Simulation summary

compound; symmetry; case; theory; remark; Voronoi atomic spin population ρ [electrons]
HfO2; Pca21; Mg on Hf's site next to Sc on Hf's site, charge 0, spin 1/2, about C1 symmetry, nucleus: Hf with 7 O at 2.05 to 2.21 Å, 2.16 Å from the atom with the most spin; r²SCAN on HSE06 geometries; "a lower, rearranged state exists; the electron may be partly the host's own"; -0.015
cubic InP; No. 216; carbon–carbon complex (C_P–C_P), charge +1, spin 1/2, about Cs symmetry, nucleus: In with 1 C at 2.35 Å, 2 P at 2.61 Å and 1 In at 3.08 Å, 3.75 Å from the atom with the most spin; DD-PBE0 on HSE06 geometries; this charge is never the stable one; 0.085
4H-SiC; No. 186; titanium–magnesium complex (Ti_Si–Mg_Si), 4H polytype, charge 0, spin 1, on the quasi-cubic site of Si and the quasi-cubic site of Si, about C1 symmetry, nucleus: Ti with 4 C at 1.91 to 2.03 Å, part of the defect, 4.98 Å from the atom with the most spin; r²SCAN on HSE06 geometries; the ground state is unsure; 0.038
HfZrO4; Pc; Si on Hf's site next to interstitial O, polar orthorhombic phase, Hf and Zr in alternate (001) planes, charge -1, spin 1/2, about C1 symmetry, nucleus: O with 1 Si at 1.75 Å, 1 O at 1.98 Å and 2 Zr at 2.14 to 2.29 Å, part of the defect and with the most spin; r²SCAN on HSE06 geometries; this charge is never the stable one; 0.468